DFT results

WPtCu in P-6m2 by HSE06 => lowest zone-center optical phonon frequency (negative if imaginary) 65.57 cm⁻¹
γ-GeSi2N4 by r2SCAN => lowest zone-center optical phonon frequency (negative if imaginary) 267.0 cm⁻¹, direction-averaged lattice contribution to the thermal conductivity at 300 K 88.22 W/m-K, directionally averaged lattice thermal conductivity at 300 K without isotope scattering 97.41 W/m-K